amorphous In-Ga-Zn-O (In:Ga:Zn = 4:2:3), O atom (neighbours Ga at 1.79 Å (which has 4 O), Zn at 1.90 Å (4 O), Zn at 1.90 Å (4 O); 3.62 Å from the defect) at an O vacancy holding one H (charge -1; as H on metal; the missing O was bonded to 1 In, 1 Ga and 1 Zn; nearest metals Ga at 1.8 Å, Zn at 2.5 Å, In at 2.6 Å, Zn at 3.0 Å and In at 3.5 Å)
functional: LAK on r²SCAN geometries
remark: such values missed their lab check; a learned potential made the glass; it may ionize in a larger cell; metals trap two of the electrons, and in HSE06 such forms are almost never as stable as charge +1
C_Q (e²qQ/h) of ¹⁷O: 3.77 MHz
electric field gradient asymmetry parameter: 0.44

hydroxylated (101) face of α-cristobalite SiO2 with 4.9 OH nm⁻² present as single silanols, band of the bend of OH bonded to Si (mixed with the Si-O stretch of OH bonded to Si; motion of the slab's own bonds; the lower in wavenumber of 2 such; one mode per cell) at the reacting site before the step O-SiMe3* + Si2Cl6 → O-Si(SiCl3)Cl2* + SiMe3Cl (earlier: SiMe3(NMe2) binds at O-H and loses NMe2 as HNMe2; SiCl3 = trichlorosilyl), cell area 1.6 nm²
functional: r²SCAN+rVV10
weight of the assigned motion in the band: 39 %

an antiparallel bilayer of CdI2-type ZnCl2 on PtS2 in AbC AcB stacking, sites lettered from the bottom, anions in capitals, strained to a common lattice
functional: rev-vdW-DF2
remark: not checked against measurements
van der Waals gap (distance between facing atomic planes): 3.025 Å
potential step (top vacuum minus bottom vacuum): 210.9 mV
interlayer shear mode frequency in the rigid-layer approximation: 17.6 1/cm
wavenumber of the rigid-layer breathing mode: 31.9 1/cm

Hf(NMe2)4 adsorbed on Ge(111), with one H on each top Ge atom, adsorbed without dissociation, 0.80/nm²
functional: r²SCAN+rVV10
remark: not checked against measurements
adsorption energy E_ads (negative = exothermic): -0.60 eV

the aqueous oxidation of the Ge-H bond of GeH2(GeH3)-H (a cluster model of germanium) by H2O2 with HCl, 3 further explicit waters, etchant at 1 mol/L, its parts already together, one-step oxidation
functional: PBE0-D3(BJ)/SMD//B3LYP-D4
remark: this method missed its lab check; the change with temperature is unreliable; B3LYP-D4 and ωB97M-V disagree, so the saddle may be misplaced; ωB97M-V's barriers for Ge and SiGe are far above those from measured etch rates
log10 of the Eyring rate constant per bond (s⁻¹) at 80 °C and 1 M preassociated etchant: -4.1

sinoite (Si2N2O), F(O)-P(Si) complex, charge +1, spin 1/2, about C1 symmetry, nucleus: Si with 1 O at 1.61 Å and 3 N at 1.71 to 1.76 Å, 3.07 Å from the atom with the most spin
functional: DD-PBE0 on HSE06 geometries
Voronoi atomic spin population ρ: 0.008 electrons

amorphous In-Ga-Zn-O (In:Ga:Zn = 1:2:1), Zn atom (bonded to 4 O; 3.16 Å from the defect) at an O vacancy holding two H (charge +2; as one H on metal and a hydroxyl; the missing O was bonded to 2 Ga and 1 Zn; nearest metals Ga at 1.7 Å, Zn at 2.1 Å, Ga at 2.9 Å, Ga at 3.1 Å and Zn at 3.3 Å)
functional: HSE06 on r²SCAN geometries
remark: such values missed their lab check; a learned potential made the glass; includes a lasting rearrangement of the glass
⁶⁷Zn NQCC (C_Q): -29.8 MHz

amorphous In-Ga-Zn-O (In:Ga:Zn = 2:3:1), O atom (bonded to 2 In, 1 Ga and 1 Zn at 1.90 to 2.47 Å), defect-free, melt-quenched sample 8
functional: DFT-r2SCAN
remark: such values missed their lab check; a learned potential made the glass
C_Q (e²qQ/h) of ¹⁷O: -3.08 MHz
electric field gradient asymmetry parameter: 0.82

amorphous In-Ga-Zn oxide (In:Ga:Zn = 3:2:1), O atom (bonded to 3 In and 1 Ga at 1.86 to 2.60 Å), defect-free, quenched sample 8
functional: HSE06 on r²SCAN geometries
remark: such values missed their lab check; a learned potential made the glass
C_Q (e²qQ/h) of ¹⁷O: -3.99 MHz

wurtzite AlN (P63mc), C on N's site next to Ga on Al's site, charge -1, atom: Al with 1 C at 1.89 Å and 3 N at 1.91 to 1.92 Å, 1.9 Å from the defect
functional: HSE06 ΔSCF on r²SCAN geometries
remark: such values missed their lab check, which had only other elements
Al 2p XPS chemical shift relative to the defect-free host: -1.27 eV

Cu(hfac)(cod)* → Cu(cyclo[CH2CH2CHCHCH2CHCHCH])(hfac)* + H* step on the aluminum-terminated θ-CuAl2(001) surface precovered with 3.8 CH3 per nm², 1.83 nm² cell, cod: 1,5-cyclooctadiene, hfac: hexafluoroacetylacetonate
functional: RPBE//rev-vdW-DF2
remark: the surface itself rearranges; a bond is so stretched that an adsorbate may be little more than its pieces; an adsorbed state may be short-lived; it may split as it lands; the search may have missed a lower arrangement of the layer
forward activation barrier from the adsorbed reactant: 1.75 eV

amorphous GaZnO_x (Ga/Zn = 1/1), nearest metal to an H on metal at an O vacancy holding one H (charge -1; with two electrons trapped on metals)
functional: r²SCAN ΔSCF
remark: not checked against measurements; a learned potential made the glass; without the cell's charged background, about 0.2 eV higher per unit of positive charge; some sites may ionize in a larger cell; some sites aren't minima in HSE06; some sites include a lasting rearrangement of the glass
average Zn 2p chemical shift at 11 zinc sites from the mean zinc binding energy in the defect-free film: -0.01 eV
min. ΔBE(Zn 2p) (11 Zn sites, vs. mean Zn BE of the defect-free film): -0.48 eV
Zn 2p core-level binding energy shift relative to the Zn average in the defect-free film (maximum over 11 sites where the atom is Zn): 0.55 eV

Al2Sc (Fd-3m), free-standing 0.62 nm thick (110) film, 5 atomic layers, Al-terminated on both sides, T = 300 K, transport along [001]
functional: RPBE on rescaled r²SCAN geometries
remark: not checked against measurements; functionals differ widely on its moments
ballistic Landauer conductance per width: 5.68 G₀/nm
ballistic conductance per unit cross-sectional area: 0.698 ×10¹⁵ S/m²
per-area ballistic conductance ratio (G/A)/(G/A)_bulk: 1.33
conductivity normalised by its bulk value at the same constant τ: 1.11

amorphous In-Ga-Zn oxide (In:Ga:Zn = 1:1:2), O atom (neighbours Ga at 1.86 Å (which has 4 O), Zn at 2.07 Å (4 O), Zn at 2.19 Å (4 O), In at 2.20 Å (5 O); 2.89 Å from the defect) at an O vacancy (charge 0; the missing O was bonded to 1 In, 1 Ga and 2 Zn; nearest metals Zn at 1.8 Å, In at 1.9 Å, Zn at 1.9 Å, Ga at 2.5 Å and Zn at 3.4 Å)
functional: r²SCAN with a full core hole
remark: such values missed their lab check; a learned potential made the glass
oxygen K-edge absorption threshold shift ΔE relative to the same atom in the absence of the defect: 0.00 eV
shift in the center of gravity of the O K-edge absorption relative to the same atom without the defect: -0.28 eV

zinc blende AlN with Zn on 12.5% of the cation sites and W on 4.17% of the cation sites, stress-free, one quasi-random Al40Zn6W2N48 cell
functional: r²SCAN+rVV10
effective coordination number of Al: 3.9
mean bond distance of Al to its bonded neighbours: 1.889 Å
effective coordination number of Zn: 3.7
mean bond distance of Zn to its bonded neighbours: 2.002 Å
effective coordination number of W: 3.9
mean bond distance of W to its bonded neighbours: 1.868 Å

single Re atom on free-standing ML 1H-WSe2 with a pair of nearest-neighbour vacant Se columns
functional: RPBE on r²SCAN+rVV10 geometries
remark: the same calculation in r2SCAN+rVV10 missed its lab check
penetration transition-state energy vs. free atom: -3.83 eV
saddle-point energy for permeation through the sheet, relative to an adatom on the pristine sheet: -3.76 eV